DFT (r2SCAN) gives Tl2PdSe2 (thallium palladium selenide) in Pbam, orthorhombic a bulk modulus of 40 GPa.

DFT (r2SCAN) predicts that MnGdBaAsTe2 in Cmcm, orthorhombic has a bulk modulus of 41 GPa.

r²SCAN+rVV10 predicts that Rb2CrF6 in P63mc has a bulk modulus of 30 GPa.

DFT (r2SCAN) gives Li2PtIn intermetallic in F-43m, cubic a bulk modulus of 81 GPa.

DFT (r2SCAN) gives RhPtBi4 in Cm a bulk modulus of 40 GPa.

DFT (r2SCAN) gives Cu3SbS3 in R3c a bulk modulus of 43 GPa.

DFT-PBE predicts that TaCoSi (tantalum cobalt silicide) in Pnma, orthorhombic has a bulk modulus of 234 GPa.

DFT (r2SCAN) predicts that Nd3Pd3Bi4 intermetallic in R3, rhombohedral has a bulk modulus of 74 GPa.